First-principles data

## In$_3$Ga$_2$P$_2$Sb$_3$ (R3m), (11$\bar{2}$0) facet, 6.5 Å film
r²SCAN results
ionization potential: 5.07 eV